When BaSe3 (P4/mbm, No. 127) is calculated with PBEsol (remark: doubtful), the ⟨ε∞⟩ is 14.34 and the directionally averaged long-wavelength refractive index is 3.786.
We ran LDA on LiHBrI (Pm) and found that its ⟨ε∞⟩ is 3.268 and its directionally averaged long-wavelength refractive index is 1.808.
We ran PBEsol on CsLuS2O8 (P-3m1) and found that its ⟨ε∞⟩ is 2.474, its directionally averaged long-wavelength refractive index is 1.573 and its linear birefringence (e-ray index minus o-ray index) is -0.025.
When ScInW2N6 (Pm, No. 6) is calculated with r²SCAN, the ⟨ε∞⟩ is 7.428 and the directionally averaged long-wavelength refractive index is 2.725.